Experimentally, unstrained CaSe (NaCl type, Fm-3m) has a band gap of 3.85 eV (single crystal, 2 K, indirect, X conduction band to Γ valence band).
Task: estimate the r2SCAN result for NaCl-type CaSe (uniaxial [111] strain of +1.5%).
Answer: calculated VBM–CBM gap 2.50 eV

Task: estimate the PBEsol result for Br1 I1 K4 O1 in I4mm.
Answer: calculated VBM–CBM gap 1.15 eV